Computed values

compound; system; theory; remark; lattice thermal conductivity κL at 200 K [W/(m·K)]; lattice thermal conductivity κL at 400 K [W/(m·K)]; lattice thermal conductivity κL at 600 K [W/(m·K)]
4H-silicon carbide; As_i, 4H phase, 1 × 10^20 cm^-3 of defects with charge +5, ignoring scattering by free carriers, mean over crystal directions; r²SCAN + T-matrix and Boltzmann transport; "this method missed its lab check on dopants that give free carriers; the defect's scattering is probably a little low"; 283; 121; 83.5